DFT results

r²SCAN+U+rVV10 run on monoclinic KMnSnCl5 (C2/c) finished: principal component of the electric field gradient at the potassium site = 2.06 ×10²¹ V/m², electric field gradient asymmetry η at the potassium nucleus = 0.10, absolute value of eQV_zz/h at the potassium nucleus = 3.01 MHz, highest nuclear quadrupole resonance frequency of potassium = 1.51 MHz, principal component of the electric field gradient at the manganese site = 1.78 ×10²¹ V/m², electric field gradient asymmetry η at the manganese nucleus = 0.59